First-principles data

r²SCAN molecular dynamics run on pristine W(100), one impact of a neutral 15 eV He atom, θ = 0° from the surface normal, impact parameters b_1 = 1.29 Å and b_2 = 1.64 Å (both top-layer W), T_slab = 0 K, depth = 0 at the topmost host atom, negative above (remark: one trajectory, not a mean) finished: kinetic energy of the projectile at t = 0.5 fs = 14.95 eV, kinetic energy of the projectile at t = 2.9 fs = 14.81 eV, kinetic energy of the projectile at t = 5.4 fs = 14.46 eV, kinetic energy of the projectile at t = 7.8 fs = 13.51 eV, kinetic energy of the projectile at t = 10.5 fs = 10.23 eV, kinetic energy of the projectile at t = 13.7 fs = 7.47 eV
r²SCAN molecular dynamics run on initially bare Si(100), with buckled dimers (p(2×2)), after adding 10.2 Cl per nm², one impact of a neutral 25 eV Ar atom, incident along the normal, on a line that passes 1.55 Å from Cl 0.7 Å below the top and 1.81 Å from Cl 1.9 Å below the top, slab at 0 K, depths below the host's highest atom, negative above it (remark: one trajectory, not a mean) finished: kinetic energy of the projectile at t = 1.2 fs = 25.03 eV, kinetic energy of the projectile at t = 7.1 fs = 24.96 eV, kinetic energy of the projectile at t = 13 fs = 24.35 eV, kinetic energy of the projectile at t = 19.1 fs = 21.86 eV, kinetic energy of the projectile at t = 25.7 fs = 17.80 eV, kinetic energy of the projectile at t = 32.9 fs = 15.62 eV